With PET-OMat-S (machine-learned potential), we obtain for Sr2MgTe3 [P-3m1] an elastic constant C44 of 24.28 GPa, a Poisson's ratio (Hill average) of 0.270, a longitudinal speed of sound in a polycrystal of 3.624 km/s, a transverse speed of sound in a polycrystal of 2.036 km/s and an elastic Debye temperature of 208.2 K.
Calculations on ordered Ru2ZnSn0.5Ge0.5 [P4/mmm, #123] (on the lattice of Ru4Zn2GaGe) with r²SCAN yield a resistivity at 300 K of 12.7 μΩ cm.
With rVV10, we obtain for ZrSnSSe3 [P3m1] (at 2 GPa) a calculated band gap of 0.21 eV.
With HSE, we obtain for Mg3Y6Cu2Ni intermetallic [Cmmm, #65] a volume of 24.4 Å³ per atom.
Calculations on tungsten iridium germanide (WIrGe) [F-43m, #216] with LAK yield a volume of 17.5 Å³ per atom.
Calculations on NbAuAl intermetallic [P63/mmc, #194] with r²SCAN yield a lowest optical phonon at the zone centre (negative if imaginary) of 65.02 cm⁻¹.
With r²SCAN, we obtain for Mo2VRh intermetallic [P4/mmm, #123] (on the lattice of Ta2VRh) a density of states within about 0.2 eV of the Fermi level of 1.112 states/eV per atom, a mean Fermi velocity of 2.918 10⁵ m/s, a Drude plasma energy (mean over directions) of 4.832 eV, a Drude plasma energy (in the basal plane) of 4.919 eV, a Drude plasma energy (along c) of 4.653 eV and a resistivity times mean free path, ρλ (mean over directions) of 8.379 10⁻¹⁶ Ω m².
With HSE, we obtain for LaTaNi2Ge2 [P-3m1] a calculated band gap of 0.00 eV.